Simulation summary

compound & symmetry & theory & reflectance at a wavelength of 450 nm [%] & reflectance at a wavelength of 550 nm [%] & reflectance at a wavelength of 633 nm [%] & reflectance at a wavelength of 650 nm [%] \\
\hline
TiPd6Ag & P4/mmm & r²SCAN & 67 & 68 & 66 & 66 \\
Ga8CoSc2 & #123 & r²SCAN & 60 & 64 & 61 & 61 \\